Computed values

PBE+D3(BJ) predicts that Br at the Te position (next to 3 V) in WVS2Te2 (P3m1) (1 in 8) (remark: doubtful) has a mean density of states in a window of roughly ±0.4 eV centred on E_F of 0.351 states/eV per atom and a near-E_F spin polarization of -22.28 %.